Calculated properties

* trigonal ordered W$_{0.5}$Mo$_{0.5}$Se$_{0.5}$S$_{1.5}$ (P3m1, no. 156): r2SCAN + spin-orbit coupling spin splitting ΔE$_{VB}$ 420 meV, magnitude of the conduction-band spin splitting 3 meV
* SrTaO2N (Cc): r2SCAN + spin-orbit coupling spin splitting ΔE$_{VB}$ 0.00 meV, magnitude of the conduction-band spin splitting 24 meV, conduction-band spin-splitting coefficient α 0.37 eV Å
* monoclinic KHgBrF$_2$ (P2$_1$/m, no. 11): r2SCAN + spin-orbit coupling spin splitting ΔE$_{VB}$ 0.00 meV, linear-in-k valence-band spin-splitting parameter 0.00 eV Å, magnitude of the conduction-band spin splitting 0.00 meV, conduction-band spin-splitting coefficient α 0.00 eV Å
* monoclinic Na$_2$Al$_2$Sb$_3$ (P2$_1$/c, no. 14): r2SCAN + spin-orbit coupling spin splitting ΔE$_{VB}$ 0.00 meV, linear-in-k valence-band spin-splitting parameter 0.00 eV Å, magnitude of the conduction-band spin splitting 0.00 meV, conduction-band spin-splitting coefficient α 0.00 eV Å
* TlCdVO4 (P21/m): r2SCAN + spin-orbit coupling spin splitting ΔE$_{VB}$ 0.00 meV, linear-in-k valence-band spin-splitting parameter 0.00 eV Å, magnitude of the conduction-band spin splitting 0.00 meV, conduction-band spin-splitting coefficient α 0.00 eV Å
* monoclinic YSbF$_8$ (P2$_1$/m, no. 11): r2SCAN + spin-orbit coupling spin splitting ΔE$_{VB}$ 0.00 meV, linear-in-k valence-band spin-splitting parameter 0.00 eV Å, magnitude of the conduction-band spin splitting 0.00 meV, conduction-band spin-splitting coefficient α 0.00 eV Å
* RhP3O9 (Cc): r2SCAN + spin-orbit coupling spin splitting ΔE$_{VB}$ 0.00 meV, magnitude of the conduction-band spin splitting 1 meV
* C11H12Br2N2Pd (P-1): r2SCAN + spin-orbit coupling spin splitting ΔE$_{VB}$ 0.00 meV, linear-in-k valence-band spin-splitting parameter 0.00 eV Å, magnitude of the conduction-band spin splitting 0.00 meV, conduction-band spin-splitting coefficient α 0.00 eV Å